Simulation summary

B2GP-PLYP-D3(BJ)//ωB97X-D3(BJ) run on the gas-phase dissociative ionization e⁻ + PHBr2 → PHBr + Br⁺ + 2 e⁻ (remark: not checked against measurements) finished: thermochemical threshold at 0 K = 14.28 eV
ωB97M-V//ωB97X-D3(BJ) run on gas-phase dissociative ionization e⁻ + CH2=CMeCOOMe → CH3OC(O)CCH2⁺ (rearranged) + CH3 + 2 e⁻, parent molecule: methyl methacrylate finished: thermochemical threshold at 0 K = 12.40 eV
PBE0-D3(BJ)//ωB97X-D3(BJ) run on gas-phase dissociative electron attachment e⁻ + MoOCl(OiPr) → MoCl(OiPr)⁻ + O (remark: not checked against measurements) finished: thermochemical threshold at 0 K = 5.06 eV
r2SCAN-D4//ωB97X-D3(BJ) run on the gas-phase dissociative ionization e⁻ + ZrF2(NMe2)2 → ZrF2(NMe2) + NMe2⁺ + 2 e⁻ (remark: not checked against measurements; a ground state's spin is unsure; the ion is taken intact, though it has a lower isomer) finished: thermochemical threshold at 0 K = 12.13 eV
CCSD(T)//ωB97X-D3(BJ) run on the gas-phase dissociative ionization e⁻ + LaCl2(NHMe) → LaCl(NHMe)⁺ + Cl + 2 e⁻ (remark: not checked against measurements) finished: thermochemical threshold at 0 K = 10.62 eV
ωB97M-V//ωB97X-D3(BJ) run on gas-phase dissociative ionization e⁻ + ScCl3(SMe2) → ScCl2(SMe2)⁺ + Cl + 2 e⁻ (remark: not checked against measurements) finished: thermochemical threshold at 0 K = 11.35 eV
r2SCAN-D4//ωB97X-D3(BJ) run on the gas-phase dissociative electron attachment e⁻ + SbCl2(NCO) → SbCl(NCO) + Cl⁻ (remark: not checked against measurements) finished: thermochemical threshold at 0 K = -0.17 eV
ωB97M-V//ωB97X-D3(BJ) run on electron-impact cracking of CI3 gas to CI2⁺ + I + 2e⁻ (remark: not checked against measurements) finished: thermochemical threshold at 0 K = 10.06 eV
PBE0-D3(BJ)//ωB97X-D3(BJ) run on gas-phase dissociative electron attachment e⁻ + Ir(thd)(CO) → Ir(CO)⁻ + thd, thd: 2,2,6,6-tetramethyl-3,5-heptanedionato (remark: not checked against measurements) finished: thermochemical threshold at 0 K = 2.52 eV
CCSD(T)//ωB97X-D3(BJ) run on gas-phase dissociative electron attachment e⁻ + AlH3(NHMe2) → AlH2(NHMe2)⁻ + H (remark: not checked against measurements) finished: thermochemical threshold at 0 K = 3.44 eV
CCSD(T)//ωB97X-D3(BJ) run on gas-phase ion-pair dissociation e⁻ + NbOCl → NbO⁺ + Cl⁻ + e⁻ (remark: not checked against measurements; some of this molecule's thresholds have a large triples correction) finished: thermochemical threshold at 0 K = 8.10 eV
B2GP-PLYP-D3(BJ)//ωB97X-D3(BJ) run on the gas-phase dissociative ionization e⁻ + SnH(NMe2) → Sn(NMe2)⁺ + H + 2 e⁻ (remark: not checked against measurements) finished: thermochemical threshold at 0 K = 8.87 eV
r2SCAN-D4//ωB97X-D3(BJ) run on EI fragmentation of gaseous Mn(CO) to Mn⁺ (Mn(CO) + e⁻ → Mn⁺ + CO + 2e⁻) (remark: not checked against measurements) finished: thermochemical threshold at 0 K = 6.96 eV
CCSD(T)//ωB97X-D3(BJ) run on electron-impact cracking of GaHI2 gas to GaHI⁺ + I + 2e⁻ (remark: not checked against measurements) finished: thermochemical threshold at 0 K = 10.16 eV
r2SCAN-D4//ωB97X-D3(BJ) run on gas-phase dissociative ionization e⁻ + InH2(NEtMe) → InH2 + NEtMe⁺ (rearranged) + 2 e⁻ (remark: not checked against measurements) finished: thermochemical threshold at 0 K = 7.80 eV
CCSD(T)//ωB97X-D3(BJ) run on gas-phase dissociative ionization e⁻ + Si(O)HMe → Si(O)Me⁺ + H + 2 e⁻ (remark: not checked against measurements) finished: thermochemical threshold at 0 K = 11.72 eV